Calculated properties

alpha-gallium sesquioxide (space group R-3c), Li$_\text{i}$, charge +1, no free-carrier scattering, 1e20 defects/cm³, averaged over directions; PBEsol (partly with r2SCAN force constants) + T-matrix and Boltzmann transport (remark: the same calculation in r2SCAN missed its lab check on dopants that give free carriers; the defect's scattering is probably a little low); reduction of the lattice thermal conductivity at 300 K 6.5 %; added thermal resistivity at 300 K 4.6 m K/kW
Ga$_{2}$Cl$_{6}$ on α-cristobalite SiO$_{2}$(101) with 4.9 single silanols per nm², coverage 0.61 per nm², intact; r2SCAN+rVV10 (remark: partly dissociated, with a bond stretched by over 18%); deformation energy of the surface 0.59 eV; deformation energy of the adsorbate 1.19 eV; interaction energy of the deformed adsorbate and surface -2.92 eV; nonlocal dispersion term of the adsorption energy -0.44 eV
Ru(0001)-(1×1)-H with H in all fcc hollows, O atom (bonded to Ru; one of 2 alike) of intact adsorbed RuO4, coverage 0.99 per nm²; RPBE ΔSCF on r2SCAN+rVV10 geometries (remark: not checked against measurements; at best metastable, as a reacted form is lower; a charge-transfer final state, so the main line may lie higher); core-level O 1s binding-energy shift (relative to O bonded to Ru in gaseous RuO4, after adding the adsorbate-free surface's work function) -4.98 eV
5-layer stack of MoS2 in AbA BcB CbC AcA CbC stacking, sites lettered from the bottom, anions in capitals; rev-vdW-DF2 with spin-orbit coupling (remark: not checked against measurements); conduction band minimum relative to the vacuum above (at 0.53 of the way from Γ to K) -4.619 eV; share of the conduction band minimum on layer 1 from the bottom 5 %; share of the conduction band minimum on layer 2 from the bottom 15 %; share of the conduction band minimum on layer 3 from the bottom 31 %; share of the conduction band minimum on layer 4 from the bottom 37 %; share of the conduction band minimum on layer 5 from the bottom 12 %
reaction Co(iPr-amd)* → Co(CH3CH(CH2)NC(CH3)NCH(CH3)CH3)* + H* on Co(0001), iPr-amd: N,N'-diisopropylacetamidinate; RPBE//rev-vdW-DF2 (remark: this method puts whole depositions too far uphill); reaction energy (each species adsorbed separately) 0.16 eV
gaseous PO(OH)2, name: dihydroxooxophosphorus; ωB97M-V//ωB97X-D3(BJ) (remark: not checked against measurements); vertical ionization energy 9.45 eV; adiabatic ionization energy 8.01 eV; vertical electron affinity 1.40 eV; adiabatic electron affinity 2.46 eV; anion vertical detachment energy 3.27 eV
amorphous In-Ga-Zn oxide (In:Ga:Zn = 1:3:2), Zn atom (bonded to 5 O at 1.93 to 2.47 Å), defect-free, quenched sample 3; HSE06 on r2SCAN geometries (remark: such values missed their lab check; a learned potential made the glass); quadrupole coupling C_Q of ⁶⁷Zn 22.0 MHz
adsorbate-free Rh(111), N atom (in C6H18N3Si; bonded to 2 C and Si, and to Rh of the surface; one of 2 alike) of reacted SiH(NMe2)3 (split into C6H18N3Si (on Rh) and H (on Rh)), coverage 1.01 per nm²; r2SCAN+rVV10 (remark: other products may be lower); shortest bond length N-C 1.47 Å; longest bond length N-C 1.48 Å; bond length N-Si 1.83 Å; bond length N-Rh (to the surface) 2.17 Å; height above the adsorbate-free surface's top heavy atom 2.3 Å
IGZO (space group R3m), Hf$_\text{Ga}$, ordered model, charge +1, no free-carrier scattering, 1e20 defects/cm³, averaged over directions; PBEsol (partly with r2SCAN force constants) + T-matrix and Boltzmann transport (remark: the same calculation in r2SCAN missed its lab check on dopants that give free carriers; the defect's scattering is probably a little low; the real, disordered material conducts heat much less well); lattice thermal conductivity at 200 K 31.9 W/(m K); lattice thermal conductivity at 400 K 14.4 W/(m K); lattice thermal conductivity at 600 K 9.26 W/(m K)
non-crystalline HfO$_{2}$ with 6.7 surface OH groups per square nanometer, reaction [C4H9S]* + Hf(NMe2)4 → NMe2* + [C4H9S]Hf(NMe2)3 (Hf(NMe2)4 = tetrakis(dimethylamido)hafnium) at a full inhibitor layer of butanethiol (bound by BuSH + OH* → C4H9S* + H2O; 3.3 per nm²), 1.19 nm² cell; optB88-vdW//r2SCAN+rVV10 (remark: not checked against measurements; from a constrained structure, not a true saddle; one patch of a glass that a learned potential made); transition-state energy (relative to the separated reactants) -0.14 eV; activation barrier (from the adsorbed state) 0.99 eV
sinoite (disilicon dinitride oxide), V$_\text{N}$, net spin 1 μB at charge 0 and 0 μB at charge -1; DD-r2SCAN (remark: the same atoms are lower as another defect; such values missed their lab check); vertical emission energy if radiative (electron capture at charge 0) 2.01 eV; vertical photoionization energy (electron release from charge -1) 4.74 eV; vertical emission energy if radiative (hole capture at charge -1) 3.31 eV; vertical photoionization energy (hole release from charge 0) 6.04 eV
Gd/F co-substituted polar orthorhombic HfO$_{2}$, Gd at 6.25% of the cation sublattice and F at 3.12% of the anion sublattice, stress-free, one quasi-random Hf30Gd2O62F2 cell, single domain, axis 1 the long one and 3 along the polarization as counted from fluorite; r²SCAN (remark: not checked against measurements); elastic constant C11 361 GPa; elastic constant C22 401 GPa; elastic constant C33 397 GPa; elastic constant C23 132 GPa; elastic constant C13 108 GPa; elastic constant C12 142 GPa